First-principles data

According to r²SCAN+D4, P4O3S6 [P21/m] has a density of 2.19 g/cm³ and an energy above competing phases of 11 meV/atom. Experiment gives P4O3S6 (P21/m) a density of 2.13 g/cm³ (monoclinic).

At the r2SCAN level, ordered In0.75Al0.25N [I-42m, #121] shows a density of 6.29 g/cm³, an energy above competing phases of 36 meV/atom and a cohesive energy of 4.19 eV/atom.

At the r2SCAN level, Co8CuZr3 [R3m, #160] (spin polarisation off) shows a density of 8.77 g/cm³, a cohesive energy of 4.94 eV/atom and a states at Fermi level of 0.94 per eV per atom.

According to r²SCAN+rVV10, AuI4In [I-4, #82] has a density of 5.83 g/cm³, an energy above competing phases of 55 meV/atom and a cohesive energy of 2.41 eV/atom.

According to r2SCAN, YMnSi [P4/nmm] has a density of 4.92 g/cm³, an energy above competing phases of -16 meV/atom, a cohesive energy of 4.68 eV/atom and a states at Fermi level of 0.37 per eV per atom.

At the r²SCAN+rVV10 level, C4O2S4 [P21/c] shows a density of 2.11 g/cm³, an energy above competing phases of 267 meV/atom and a cohesive energy of 5.02 eV/atom.

At the r²SCAN+rVV10 level, zinc-blende boron phosphide shows a density of 2.98 g/cm³, an energy above competing phases of -305 meV/atom and a cohesive energy of 5.42 eV/atom. As measured, it has a density of 2.97 g/cm³ (cubic, theoretical density) and a cohesive energy of 5.04 eV per atom (heats of formation).

At the r2SCAN level, Sr2IrO4 (distrontium iridium tetroxide) [I4/mmm, #139] shows a density of 7.39 g/cm³, an energy above competing phases of 26 meV/atom, a cohesive energy of 5.33 eV/atom and a states at Fermi level of 0.30 per eV per atom.

According to r²SCAN+rVV10, S2Sb3Te2 [C2/m, #12] has a density of 5.49 g/cm³, an energy above competing phases of 120 meV/atom, a cohesive energy of 2.86 eV/atom and a states at Fermi level of 0.24 per eV per atom.

According to r²SCAN+rVV10, BiIn3Te2 [P-3m1, #164] has a density of 7.53 g/cm³, an energy above competing phases of 40 meV/atom, a cohesive energy of 2.85 eV/atom and a states at Fermi level of 0.30 per eV per atom.

At the r2SCAN level, HgCd4S5 [R3m] shows a density of 5.28 g/cm³, an energy above competing phases of 10 meV/atom and a cohesive energy of 2.64 eV/atom. When HgCd4S5 (phase not stated) is measured, the density is 5.492 g/cm³ (orthorhombic, calculated from X-ray cell).

According to r2SCAN, Li2MgGeO4 (lithium magnesium germanate) [Pmn21, #31] has a density of 3.38 g/cm³, an energy above competing phases of -14 meV/atom and a cohesive energy of 4.87 eV/atom.

According to OFR2, Co3Fe3Ga2 [Pmmm, #47] has a density of 8.78 g/cm³ and a states at Fermi level of 0.55 per eV per atom.

According to r2SCAN, Ga3Ti5 [P63/mcm, #193] has a density of 5.66 g/cm³, an energy above competing phases of 26 meV/atom, a cohesive energy of 4.47 eV/atom and a states at Fermi level of 0.47 per eV per atom.

At the r2SCAN level, C2TeTh2 [C2/c, #15] shows a density of 9.33 g/cm³, an energy above competing phases of -111 meV/atom, a cohesive energy of 6.80 eV/atom and a states at Fermi level of 0.24 per eV per atom.

At the r2SCAN level, Co8FeHf3 [R3m, #160] shows a density of 11.19 g/cm³, an energy above competing phases of 47 meV/atom, a cohesive energy of 5.35 eV/atom and a states at Fermi level of 0.65 per eV per atom.

At the r2SCAN level, Tl2Te3 (dithallium tritelluride) [C2/c, #15] shows a density of 7.56 g/cm³, an energy above competing phases of -6 meV/atom and a cohesive energy of 2.43 eV/atom. In experiments on Tl2Te3 (monoclinic, Cc), the density is 7.988 g/cm³ (X-ray density, X-ray diffraction).

At the r2SCAN level, Ir5Mn [P2/m, #10] shows a density of 20.00 g/cm³, an energy above competing phases of 18 meV/atom, a cohesive energy of 6.64 eV/atom and a states at Fermi level of 0.77 per eV per atom.

At the r2SCAN level, popovite (As2Cu5O10) shows a density of 5.32 g/cm³, an energy above competing phases of 15 meV/atom and a cohesive energy of 4.14 eV/atom.

According to r2SCAN, Fe9Nb2Y [R-3m, #166] has a density of 7.68 g/cm³, an energy above competing phases of 7 meV/atom, a cohesive energy of 4.93 eV/atom and a states at Fermi level of 0.59 per eV per atom.

At the r2SCAN level, AsFeNi [Pm, #6] shows a density of 8.16 g/cm³, an energy above competing phases of 73 meV/atom and a states at Fermi level of 0.29 per eV per atom.

At the r²SCAN+rVV10 level, AgPd2Se3 [P-3m1, #164] shows a density of 7.70 g/cm³, an energy above competing phases of 5 meV/atom and a cohesive energy of 3.67 eV/atom.

At the r2SCAN level, As2Se2Te [C2/m, #12] shows a density of 5.24 g/cm³, an energy above competing phases of 14 meV/atom and a cohesive energy of 2.70 eV/atom.

According to r²SCAN+rVV10, Y2SeS2 [Pnma] has a density of 4.75 g/cm³, an energy above competing phases of 17 meV/atom and a cohesive energy of 5.84 eV/atom.

At the r2SCAN level, Pt2ZrIn [P63/mmc] shows a density of 13.21 g/cm³, an energy above competing phases of 11 meV/atom, a cohesive energy of 5.81 eV/atom and a states at Fermi level of 0.52 per eV per atom.

According to r²SCAN+rVV10, LiMgAs [P4/nmm] has a density of 2.92 g/cm³, an energy above competing phases of 132 meV/atom and a cohesive energy of 2.92 eV/atom.

At the r2SCAN level, GeMn3Ti2 [P63/mmc, #194] shows a density of 6.51 g/cm³, an energy above competing phases of 59 meV/atom, a cohesive energy of 4.11 eV/atom and a states at Fermi level of 0.58 per eV per atom.

According to r2SCAN, Mn3Pt7 [C2/m, #12] has a density of 17.00 g/cm³, an energy above competing phases of 21 meV/atom, a cohesive energy of 5.49 eV/atom and a states at Fermi level of 0.66 per eV per atom.

According to r²SCAN+U, CoCrLiO4 [C2/c, #15] has a density of 4.60 g/cm³.

According to r2SCAN, Fe5Si3Zr [P4/mmm, #123] has a density of 6.45 g/cm³, an energy above competing phases of 13 meV/atom, a cohesive energy of 5.18 eV/atom and a states at Fermi level of 0.42 per eV per atom.

According to r2SCAN, Au4In9Tb11 [Cmmm, #65] has a density of 9.79 g/cm³, an energy above competing phases of -2 meV/atom and a states at Fermi level of 0.56 per eV per atom.

According to r²SCAN+rVV10, ZnGaAlTe4 [I-4] has a density of 5.28 g/cm³, an energy above competing phases of 1 meV/atom and a cohesive energy of 3.14 eV/atom.